With r²SCAN, we obtain for the tetragonal La<sub>3</sub>Si<sub>2</sub>C<sub>2</sub> (100) surface (#139) (film thickness 9.5 Å) a WF of 3.2 eV. With HSE, we obtain for the tetragonal Cu<sub>5</sub>Al<sub>4</sub> (110) surface (#139) (film thickness 22.2 Å) a WF of 4.5 eV. With vdW-DF-C09, we obtain for the tetragonal YTi<sub>2</sub>Co<sub>3</sub> (110) surface (#123) (film thickness 6.3 Å) a WF of 3.3 eV. With GGA-PBEsol, we obtain for the monoclinic Sc<sub>4</sub>AsTe<sub>4</sub> (010) surface (#12) (film thickness 8.0 Å) a WF of 4.1 eV. Calculations on the monoclinic Ag<sub>8</sub>Sn<sub>3</sub> (100) surface (#12) (film thickness 4.5 Å) with r²SCAN yield a WF of 4.3 eV. With HSE, we obtain for the tetragonal ZrRuPdGa (100) surface (#119) (film thickness 6.3 Å) a WF of 4.0 eV. Calculations on the orthorhombic GdPd<sub>2</sub>Si (100) surface (#62) (film thickness 3.7 Å) with r²SCAN yield a WF of 2.6 eV. With LDA, we obtain for the orthorhombic CaAgGe<sub>2</sub> (010) surface (#62) (film thickness 10.8 Å) a WF of 3.7 eV. With GGA-PBEsol, we obtain for the trigonal Co<sub>2</sub>NiSi<sub>3</sub> (10-10) surface (#164) (film thickness 13.5 Å) a WF of 4.9 eV. With LDA, we obtain for the (110) surface of MnAuCuAl (F-43m) (4.3 Å film) a WF of 4.7 eV. With GGA-PBEsol, we obtain for the hexagonal Mg<sub>2</sub>NiSi (10-10) surface (#194) (film thickness 10.6 Å) a WF of 3.5 eV. With r2SCAN+D3(BJ)-ATM, we obtain for the orthorhombic MgY<sub>2</sub> (001) surface (#63) (film thickness 13.5 Å) a WF of 3.4 eV. Calculations on the rhombohedral Rb<sub>3</sub>Na<sub>2</sub>AuSb<sub>2</sub> (10-10) surface (#166) (film thickness 8.3 Å) with GGA-PBEsol yield a WF of 2.6 eV. Calculations on a (110) film of Y5RuCu4 (about 7 Å thick, with Pd for the outermost Cu) with optPBE-vdW yield a WF of 3.7 eV. Calculations on a substitutional I impurity at the S site (I<sub>S</sub>) (site 1 of 5) in a sheet of TiMo<sub>2</sub>S<sub>5</sub>Se (on 1 of 15 sublattice sites) with rMS-RPBEl (remark: doubtful) yield a WF of 5.3 eV. Calculations on a slab model of the (010) surface of SrAu<sub>2</sub>AgGe (approximately 9 Å in thickness, {100}-oriented with respect to the parent tetragonal axes) with GGA-PBEsol yield a WF of 3.7 eV.